First-principles data

[DFT-r2SCAN] Sr₃IrO₆ (space group P2₁/c): density = 6.23 g/cm³, energy above competing phases = 14 meV/atom, cohesive energy = 5.25 eV/atom